Computed values

Compound  System  Functional  Remark  W 4f chemical shift due to initial-state effects, relative to the same atom in the defect-free system [eV]  W 4f chemical shift due to final-state effects, relative to the same atom in the defect-free system [eV]
amorphous HfO2/monolayer WSe2 stack  W atom (bonded to 1 H at 1.88 Å and 5 Se at 2.49 to 2.53 Å; bonded to the added H; 3.1 Å into the monolayer WSe2 from the other interface) at a Se vacancy with added 2 H (charge -1; spin moment 1 μB; 2.0 Å into the monolayer WSe2 from the interface) in a stack  PBEsol ΔSCF on HSE06+D3(BJ) geometries  atoms' shifts narrowly missed their lab check; one small model of the interface  -0.57  0.01